Computed values

compound; theory; remark; thermochemical threshold at 0 K [eV]
the gas-phase dissociative ionization e⁻ + SnH2(NMe2) → SnH2 + NMe2⁺ + 2 e⁻; CCSD(T)//ωB97X-D3(BJ); "not checked against measurements; a ground state's spin is unsure; the ion is taken intact, though it has a lower isomer"; 10.56